DFT results

Within HSE06, chalcopyrite ZnSnP2 in I-42d is found to have a lattice constant a of 5.666 Å and a lattice constant c of 11.34 Å. As measured, it has a = 5.651 Å. Within PBEsol, a neutral Rh-site vacancy (V(Rh)) in Ca4RhPd3 in #123 (periodic cell with 32 atoms) is found to have a density of states within about 0.4 eV of the Fermi level of 0.388 states/eV per atom.